Computed values

| Compound | Symmetry | System | Functional | Remark | Result |
|---|---|---|---|---|---|
| double perovskite Ca2CrTaO6 | - | (10-1) surface, terminated by 2 O, with O beneath, from the bulk band edges | hybrid DFT (HSE06) | - | electron affinity 2.20 eV |
| cadmium zinc sulfide (CdZnS2) | Pmc21 | point defect V_Zn, optimal growth conditions for forming the defect | r²SCAN with HSE06 band edges | further charges may be stable | formation energy with Fermi level at valence band top (charge -2) 4.35 eV |